Simulation summary

| Crystal | Case | Method | Remark | Core-level Sb 3d5/2 binding-energy shift (relative to Sb bonded to 3 Si in gaseous Sb(SiMe3)3) [eV] | Final-state (screening) part of the Sb 3d5/2 shift (relative to Sb bonded to 3 Si in gaseous Sb(SiMe3)3) [eV] |
|---|---|---|---|---|---|
| SiO2(101) (α-cristobalite, single SiOH: 4.9 nm⁻²) | Sb atom (in C6H18ClSb2Si2; bonded to 2 Si and Sb) of the adsorbed product of the step O-SbCl2* + Sb(SiMe3)3 → O-SbCl(Sb(SiMe3)2)* + SiMe3Cl (earlier: SbCl3 binds at O-H and loses Cl as HCl), adsorbed at a surface density of 0.61 × 10¹⁴ per cm² | r2SCAN ΔSCF on r2SCAN+rVV10 geometries | not checked against measurements; the product may have lower forms; less sure, as electrons probably drifted into a level that the hole pulls down | 0.29 | -0.75 |